{"compound": "In diffusion within the Σ5 symmetric tilt grain boundary with (210) boundary plane and [001] tilt axis in fcc Rh", "method": "r2SCAN", "remark": "this method missed its lab check", "migration energy of the In–vacancy pair on Rh sites along [001] [eV]": 1.84, "migration energy of the In–vacancy pair on Rh sites along [1-20] [eV]": 2.09, "indium interstitial or interstitialcy migration barrier in the [001] direction [eV]": 1.53, "indium interstitial or interstitialcy migration barrier in the [1-20] direction [eV]": 2.09}